Simulation summary

Calculations on the gas-phase reaction W(CH3O)F5 + CH3OH → W(CH3O)2F4 + HF with ωB97X-D3(BJ) yield a new W–O bond length in the first product of 1.84 angstrom, a Mayer bond order (MBO) of the newly formed W–O bond in the first product of 1.25, a charge on W in the first product from Hirshfeld population analysis of 0.91 e, a newly formed H–F bond distance in product 2 of 0.93 angstrom and a Mayer bond order between the newly bonded H and F atoms in the second product of 0.97.